Calculated properties

## YWB4 (Pbam), Sr substituting for Y, 1 in 8
DFT-HSE06 results
calculated widest band gap in the vicinity of the Fermi level: 0.229 eV
calculated energy separation between the highest filled and lowest empty states: 0.000 eV